Simulation summary

DFT-r2SCAN predicts that Rh2MnY (Fm-3m) has an E_f of -0.62 eV per atom.

r2SCAN+rVV10 predicts that GeAsH (P213) has an E_f of 0.06 eV per atom.

DFT-r2SCAN gives Fe2LuB2 (I4/mmm) an E_f of -0.42 eV per atom.

r2SCAN+U gives Mn2VF6 (P312) an E_f of -2.94 eV per atom.

DFT-r2SCAN predicts that Pd4BaAs4 (I422) has an E_f of -0.51 eV per atom.

DFT-r2SCAN gives Be7BP3 (R3m) an E_f of -0.18 eV per atom.

DFT-r2SCAN gives OsK3O6 (P21) an E_f of -1.40 eV per atom.

DFT-r2SCAN predicts that NaLiN6 (C2/m) (spin polarisation off) has an E_f of -0.14 eV per atom.

r2SCANh gives La7B2N9 (P3) an E_f of -1.52 eV per atom.

DFT-r2SCAN predicts that Ta2ZnB2 (I4/mmm) (no spin) has an E_f of 0.28 eV per atom.

DFT-r2SCAN gives ZnCuPd2 (Fm-3m) (spin polarisation off) an E_f of -0.42 eV per atom.

r2SCAN+rVV10 gives Fe2MnVSb2 (P-4m2) an E_f of -0.04 eV per atom.

DFT-r2SCAN gives Be3NiHf2 (R-3m) an E_f of -0.22 eV per atom.

DFT-HSE06 gives GeF3 (Fm-3m) an E_f of -2.35 eV per atom.

DFT-PBE predicts that Fe4Cs4O7Cl2 (P-3) has an E_f of -1.54 eV per atom.

DFT-r2SCAN predicts that Co6H (R-3m) has an E_f of 0.04 eV per atom.